First-principles data

At the SOGGA level, YSc2InN4 (yttrium scandium indium nitride) [P4/mmm] shows an elastic constant C33 of 357.4 GPa, an elastic constant C44 of 134.4 GPa, a Poisson's ratio (Hill average) of 0.220, a longitudinal speed of sound in a polycrystal of 7.895 km/s, a transverse speed of sound in a polycrystal of 4.730 km/s and an elastic Debye temperature of 674.2 K.

According to DFT (r2SCAN), the Zr-Ga-Al compound ZrGa2Al [P4/mmm] has a resistivity from phonons at 300 K (in the basal plane) of 13.78 μΩ cm, a resistivity from phonons at 300 K (along c) of 15.62 μΩ cm, an electron-phonon coupling constant λ of 0.627 and an electrons' mean free path at 300 K of 6.747 nm.